Simulation summary

CuNi2O3 [C2/c] / r2SCAN+U (remark: not an altermagnet) / spin polarisation of a current along its best direction: 0.00 % / largest altermagnetic splitting: 0.00 eV / mean altermagnetic splitting: 0.000 eV
GaTcO4 [I41md] / r²SCAN (remark: not an altermagnet) / spin polarisation of a current along its best direction: 0.00 % / largest altermagnetic splitting: 0.00 eV / mean altermagnetic splitting: 0.000 eV
LiVO2 [I41/amd] / r2SCAN+U / spin polarisation of a current along its best direction: 0.00 % / largest altermagnetic splitting: 0.00 eV / mean altermagnetic splitting: 0.000 eV / lead of the best altermagnetic order over the best other: -3.8 meV per magnetic atom
Co4IrGa8 [P4/mmm] / r²SCAN / spin polarisation of a current along its best direction: 17 % / largest altermagnetic splitting: 0.60 eV / mean altermagnetic splitting: 0.084 eV / lead of the best altermagnetic order over the best other: 16.9 meV per magnetic atom
CrAsO4 [I41md] / r2SCAN+U / spin polarisation of a current along its best direction: 0.00 % / largest altermagnetic splitting: 0.00 eV / mean altermagnetic splitting: 0.000 eV / lead of the best altermagnetic order over the best other: -0.9 meV per magnetic atom
TiTcO4 [P-421m] / r2SCAN+U (remark: not an altermagnet) / spin polarisation of a current along its best direction: 0.00 % / largest altermagnetic splitting: 0.00 eV / mean altermagnetic splitting: 0.000 eV
Ga4VO8 [C2/m] / r2SCAN+U (remark: not an altermagnet) / spin polarisation of a current along its best direction: 0.00 % / largest altermagnetic splitting: 0.00 eV / mean altermagnetic splitting: 0.000 eV
CuO [C2/c] / r2SCAN+U (remark: not an altermagnet) / spin polarisation of a current along its best direction: 0.00 % / largest altermagnetic splitting: 0.00 eV / mean altermagnetic splitting: 0.000 eV